Pr₂Ti₃O₈Cl₂ [Pbcn] / r²SCAN / bulk modulus: 91 GPa
SrCdO2 [R-3m] / r²SCAN / bulk modulus: 116 GPa
KSc₂OTe₂ [P4/mmm] / r²SCAN / bulk modulus: 42 GPa
Cs₈As₂Se₇ [P1̄] / r²SCAN+rVV10 / bulk modulus: 12 GPa
NbMnSb [P4/nmm] / r²SCAN / bulk modulus: 95 GPa
Cs2Pb2O3 [I213] / r²SCAN+rVV10 / bulk modulus: 24 GPa
Sr2NiO3 [P42/mmc] / r²SCAN / bulk modulus: 118 GPa
Fe₄Ni₅P₄ [I4/m] / r²SCAN / bulk modulus: 106 GPa
Cu3Si4O10(OH)2 [P-1] / r²SCAN+U+rVV10 / bulk modulus: 54 GPa
V₁₂O₁₉ [P1̄] / r²SCAN / bulk modulus: 187 GPa
Co₅Au₂Ga₂ [I4/mmm] / r²SCAN / bulk modulus: 159 GPa
LaMn₂Ni₃ [Cmmm] / r²SCAN / bulk modulus: 106 GPa